Simulation summary

r2SCAN+rVV10 run on Gd1 K1 Po2 (#166) finished: closest Gd–Po contact distance = 3.20 Å, closest K–Po contact distance = 3.55 Å
r2SCAN meta-GGA run on Cu1 La3 (#62) finished: closest La–Cu contact distance = 2.96 Å